[Ge(C6H4O2)(OH)2(H2O)] in water, trigonal bipyramidal, singlet, ligand bound by 2 phenolic O; ligand, in any protonation state: catecholate by ωB97M-V/SMD//B3LYP-D4 with no outer waters → lowest Wiberg bond order from Ge to the ligand's phenolic O 0.58, highest Wiberg bond order from Ge to the ligand's phenolic O 0.65, Wiberg bond order from Ge to hydroxide 0.76, Wiberg bond order from Ge to water 0.34